Simulation summary

Al4 Au3 Mg1 Sr2 (P-4m2), neutral Sr_i, calculated in a cell of 30 atoms; r2SCAN meta-GGA; D(E) averaged from about 0.4 eV below to about 0.4 eV above E_F 0.407 states/eV per atom
Ag2 Al3 Au1 La12 Zn6 (C2/m); OFR2; D(E) averaged from about 0.4 eV below to about 0.4 eV above E_F 0.925 states/eV per atom
As1 La2 O2 P1 Pd2 (P4mm); DFT (PBEsol); D(E) averaged from about 0.4 eV below to about 0.4 eV above E_F 0.410 states/eV per atom
C1 Ga1 Nb2 (R-3m), Cd_Ga, 1 out of 7; vdW-DF3-opt2; D(E) averaged from about 0.4 eV below to about 0.4 eV above E_F 0.445 states/eV per atom
Co1 Si1 Ti1 (P-62m), Au_Si (next to 6 Co and 3 Ti), 11.1% Au-doped; DFT (PBEsol) (remark: doubtful: the average over energy may be far from the value at the Fermi level itself, and can even change the other way); D(E) averaged from about 0.4 eV below to about 0.4 eV above E_F 0.740 states/eV per atom
Al1 B2 (P6/mmm); WC; D(E) averaged from about 0.4 eV below to about 0.4 eV above E_F 0.126 states/eV per atom
Au1 Cu2 Zn1 (Pmmm), Ga_Cu, 1 out of 16; DFT (PBEsol); D(E) averaged from about 0.4 eV below to about 0.4 eV above E_F 0.286 states/eV per atom
MgPt2AlGa (Fmm2); DFT (PBEsol); D(E) averaged from about 0.4 eV below to about 0.4 eV above E_F 0.372 states/eV per atom; mixing energy relative to MgPt2Ga2 and MgPt2Al2 in the Pmmn structure -1.786 meV per atom
Sn2AsTe (P-3m1), Cl substituting for Te (site 2 of 2), 1 in 9; HSE06 hybrid DFT; D(E) averaged from about 0.4 eV below to about 0.4 eV above E_F 0.353 states/eV per atom
cubic Laves phase TaCr2, Re_Ta, 1 out of 8; TM; D(E) averaged from about 0.4 eV below to about 0.4 eV above E_F 1.101 states/eV per atom
Ir2In5 (C2/c); DFT (PBEsol); D(E) averaged from about 0.4 eV below to about 0.4 eV above E_F 0.303 states/eV per atom; modulus of rigidity (Hill average) 32.96 GPa; isotropic Young's modulus in the Voigt–Reuss–Hill (VRH) scheme 89.66 GPa; Poisson's ratio from the Hill-averaged bulk and shear moduli 0.360; speed of sound (longitudinal, polycrystalline) 3.663 km s⁻¹; v_t (polycrystal) 1.713 km s⁻¹
C2 Sc2 Ta1 (C2/c); vdW-DF-cx; D(E) averaged from about 0.4 eV below to about 0.4 eV above E_F 0.440 states/eV per atom
P5 Sc1 Y4 (I4/m); HSE06 hybrid DFT; D(E) averaged from about 0.4 eV below to about 0.4 eV above E_F 0.055 states/eV per atom
Ni1 P2 Si1 (P-4m2), neutral V_Ni, calculated in a cell of 32 atoms; DFT-LDA; D(E) averaged from about 0.4 eV below to about 0.4 eV above E_F 0.413 states/eV per atom
As1 Sc4 Te4 (C2/m); r2SCAN meta-GGA; D(E) averaged from about 0.4 eV below to about 0.4 eV above E_F 0.349 states/eV per atom
Ir1 O6 Sc2 (P42/mnm), neutral Sc_Ir, calculated in a cell of 36 atoms; r2SCAN meta-GGA (remark: doubtful: the average over energy may be far from the value at the Fermi level itself, and can even change the other way); D(E) averaged from about 0.4 eV below to about 0.4 eV above E_F 0.489 states/eV per atom